Calculated properties

At the level of a mean-field microkinetic model on RPBE//rev-vdW-DF2 (worse than guessing on published processes), thermal ALD of MoSi2 on Si-terminated hexagonal MoSi2(10-11) from Mo(N(CH3)2)4, then SiH4, then H2 (doses: 10 Pa for 2 s then 100 Pa for 10 s then 100 Pa for 10 s, with 5 s purges) (remark: this model missed its lab check; growth from the precursor alone may be false; the model has no sink for the precursor's carbon, so any that stays limits growth; saturation is unsure, as dense layers rebuild the surface; no growth of MoSi2; that may be false, as this functional puts deposition too far uphill) shows a net Mo growth per cycle (100 °C) of 0.00 atoms/nm², a net Si growth per cycle (100 °C) of 0.00 atoms/nm², a net Mo growth per cycle (200 °C) of 0.00 atoms/nm², a net Si growth per cycle (200 °C) of 0.00 atoms/nm², a net Mo growth per cycle (300 °C) of 0.00 atoms/nm² and a net Si growth per cycle (300 °C) of 0.00 atoms/nm².

According to a mean-field microkinetic model on RPBE//rev-vdW-DF2 (worse than guessing on published processes), thermally activated ALD of Mo on molybdenum (111) with a MoO2(2,4-pentanedionate)2 half-cycle followed by the O2 half-cycle (doses: 10 Pa for 2 s then 100 Pa for 10 s, with 5 s purges, acac: acetylacetonate) (remark: this model missed its lab check; the precursor already loosens a ligand as it lands; the model has no sink for the precursor's carbon, so any that stays limits growth; saturation is unsure, as dense layers rebuild the surface; no growth of Mo, with solid C favoured; that may be false, as this functional puts deposition too far uphill) has a net Mo growth per cycle (100 °C) of 0.00 atoms/nm², a net Mo growth per cycle (200 °C) of 0.00 atoms/nm² and a net Mo growth per cycle (300 °C) of 0.00 atoms/nm².